Simulation summary

With PET-OMat-S (machine-learned potential), we obtain for Fe2Mn7 [#189] a formation energy per atom of 0.01 eV atom⁻¹. Calculations on Mg2Zn2SSe2Te [#38] with HSE06 yield a calculated Eg (direct) of 1.937 eV and a median energy of optical excitations of 6.681 eV.